## dissociation of adsorbed SiH4 into adsorbed SiH3 and H on Cl-precovered Mo(110) (8.9 Cl atoms per nm²), supercell area of 1.12 nm²
r2SCAN+rVV10//rev-vdW-DF2 results
remark: the same calculation in rev-vdW-DF2 missed its lab check on clean surfaces' barriers; an adsorbed state may be short-lived; it may split as it lands; the layer rearranges into a higher form than its reference, and a lower one may exist; the barrier may be far too high, as the top wasn't joined to the reactant; getting through the layer probably has a higher barrier; no saddle, as the path falls straight to the products
top of the proposed energy profile, referenced to the adsorbed reactant: 0.22 eV